Calculated properties

Task: estimate the r²SCAN result for trigonal La₂Pd₆Sn (P-3) (remark: doubtful: the average over energy may be far from the value at the Fermi level itself, and can even change the other way).
Answer: DOS near EF (about ±0.4 eV) 0.508 states/eV per atom